DFT results

[hybrid DFT (HSE06)] Sb4Se3Te3, Si-for-Sb substitution (SiSb) (site 2 of 4) in a sheet, 1 of 8 replaced: computed widest band gap in the vicinity of the Fermi level = 0.214 eV, computed highest occupied to lowest unoccupied eigenvalue gap = 0.214 eV, M_tot per cell = 1 Bohr magnetons, maximum site-projected spin moment = 0.160 Bohr magnetons
[r2SCAN+D3(BJ)-ATM] CdZn2S3 (Imm2): computed widest band gap in the vicinity of the Fermi level = 2.175 eV, computed highest occupied to lowest unoccupied eigenvalue gap = 2.175 eV
[DD-r2SCANH] stannite-type Cu2ZnGeS4: computed widest band gap in the vicinity of the Fermi level = 1.710 eV, computed highest occupied to lowest unoccupied eigenvalue gap = 1.710 eV [experimental value: band gap 2.25 eV (stannite, 300 K, direct)]
[HLE17] Cs2PdTeO6 (P-3m1): computed widest band gap in the vicinity of the Fermi level = 2.157 eV, computed highest occupied to lowest unoccupied eigenvalue gap = 2.157 eV
[hybrid DFT (HSE06)] stannite Cu2CdSnS4 (remark: doubtful): computed widest band gap in the vicinity of the Fermi level = 1.111 eV [experimental value: band gap 1.37 eV]
[PBEsol+D3(BJ)] Li2O (No. 225): computed widest band gap in the vicinity of the Fermi level = 4.862 eV, computed highest occupied to lowest unoccupied eigenvalue gap = 4.862 eV [experimental value: band gap 8.0 eV (single crystal)]
[DD-RSH-CAM] BaLaAgS3 (No. 11): computed widest band gap in the vicinity of the Fermi level = 2.806 eV, computed highest occupied to lowest unoccupied eigenvalue gap = 2.806 eV
[WC] Mg2Cd3ZnTe6 (No. 8): computed widest band gap in the vicinity of the Fermi level = 1.069 eV, computed highest occupied to lowest unoccupied eigenvalue gap = 1.069 eV
[DFT (r2SCAN)] CsRb2Au3As2 (No. 166), Zn-for-Au substitution (ZnAu), 1 of 12 replaced: computed widest band gap in the vicinity of the Fermi level = 1.438 eV, computed highest occupied to lowest unoccupied eigenvalue gap = 0.000 eV
[DD-RSH-CAM] Mg3VO4 (Pm-3m), Cr substituting for V, 1 in 4: computed widest band gap in the vicinity of the Fermi level = 3.701 eV, computed highest occupied to lowest unoccupied eigenvalue gap = 3.701 eV, M_tot per cell = 1 Bohr magnetons, maximum site-projected spin moment = 3.713 Bohr magnetons
[PBE0-1/3] TeAsI (C2/m): computed widest band gap in the vicinity of the Fermi level = 2.177 eV, computed highest occupied to lowest unoccupied eigenvalue gap = 2.177 eV
[DD-RSH-CAM] TiSn3S6Se2 (No. 164), neutral Sn monovacancy (VSn) (next to 3 S and 3 Se), 36-atom host supercell: computed widest band gap in the vicinity of the Fermi level = 1.452 eV, computed highest occupied to lowest unoccupied eigenvalue gap = 1.452 eV
[DFT (LDA)] InAl4P3Sb2 (R3m), Cd substituting for In, 1 in 4: computed widest band gap in the vicinity of the Fermi level = 0.395 eV, computed highest occupied to lowest unoccupied eigenvalue gap = 0.000 eV
[hybrid DFT (HSE06)] Li2H4O2BrI (No. 25), neutral I-on-Br antisite (IBr), 40-atom host supercell: computed widest band gap in the vicinity of the Fermi level = 4.874 eV, computed highest occupied to lowest unoccupied eigenvalue gap = 4.874 eV
[hybrid DFT (HSE06)] Ge2Si (C2), Al substituting for Si (next to 2 Ge and 2 Si), 1 in 16: computed widest band gap in the vicinity of the Fermi level = 1.222 eV, computed highest occupied to lowest unoccupied eigenvalue gap = 0.000 eV
[r2SCAN+SOC] RbMg4Bi3 (P4/mmm): computed widest band gap in the vicinity of the Fermi level = 0.393 eV, computed highest occupied to lowest unoccupied eigenvalue gap = 0.393 eV
[r2SCAN+D3(BJ)] K3ReC4N4O2 (P-1), B substituting for C (site 1 of 2), 1 in 8: computed widest band gap in the vicinity of the Fermi level = 1.830 eV, computed highest occupied to lowest unoccupied eigenvalue gap = 0.677 eV
[hybrid DFT (HSE06)] K2AgSb (No. 63), Se-for-Sb substitution (SeSb), 12.5% Se substitution: computed widest band gap in the vicinity of the Fermi level = 1.481 eV, computed highest occupied to lowest unoccupied eigenvalue gap = 0.000 eV
[M06-2X] Hf2Zr2TiS10 (No. 8), neutral Ti-on-Zr antisite (TiZr) (site 2 of 2), 30-atom host supercell: computed widest band gap in the vicinity of the Fermi level = 3.819 eV, computed highest occupied to lowest unoccupied eigenvalue gap = 3.819 eV
[DFT (PBEsol)] Cs2LaLuS4 (No. 164), Sr-for-La substitution (SrLa), 1 of 4 replaced: computed widest band gap in the vicinity of the Fermi level = 2.182 eV, computed highest occupied to lowest unoccupied eigenvalue gap = 0.000 eV
[r2SCAN0] Ruddlesden–Popper NaLaTiO4, S-for-O substitution (SO) (5-fold site), 12.5% S substitution: computed widest band gap in the vicinity of the Fermi level = 3.737 eV, computed highest occupied to lowest unoccupied eigenvalue gap = 3.737 eV
[optB88-vdW] Ba2LaTaO6 (No. 148), Hf-for-La substitution (HfLa), 1 of 4 replaced: computed widest band gap in the vicinity of the Fermi level = 3.241 eV, computed highest occupied to lowest unoccupied eigenvalue gap = 0.000 eV
[hybrid DFT (HSE06)] wurtzite-derived BeSiN2, Se-for-Be substitution (SeBe), 1 of 8 replaced: computed widest band gap in the vicinity of the Fermi level = 2.814 eV, computed highest occupied to lowest unoccupied eigenvalue gap = 2.814 eV
[B3PW91] BaCa3Se4 (No. 194), neutral Ca self-interstitial (Ca_i), 48-atom host supercell (remark: doubtful: the moment doesn't fit the electron count, so bands are partly filled on this k-mesh): computed widest band gap in the vicinity of the Fermi level = 1.497 eV, computed highest occupied to lowest unoccupied eigenvalue gap = 0.000 eV, M_tot per cell = 1.5 Bohr magnetons, maximum site-projected spin moment = 0.079 Bohr magnetons